compound & space group & functional & result \\
\hline
trigonal Pt$_{3}$SnTe$_{8}$ & P$\bar{3}$m1 & SG4 & density of states within about 0.4 eV of the Fermi level 0.336 states/eV per atom; energy of mixing from PtTe2 and SnTe2 in the P-3m1 structure -2.069 meV/atom \\
orthorhombic BiGa$_{3}$Pt$_{4}$Sr$_{2}$ & C222 & HSE06 & density of states within about 0.4 eV of the Fermi level 0.353 states/eV per atom \\